We ran DD-PBE0 on HSE06 geometries on a Co substitutional on La in A-La₂O₃ (charge +1, spin 5/2, about C3v symmetry, nucleus: La with 7 O at 2.36 to 2.67 Å, 3.99 Å from the atom with the most spin, mean of 6 alike) (remark: hardly checked against measurements for such a metal; the isotropic part lacks core polarization) and found that its isotropic ¹³⁹La hyperfine coupling a is 3.17 MHz and its axial ¹³⁹La hyperfine coupling b (A∥ = a + 2b) is 0.90 MHz.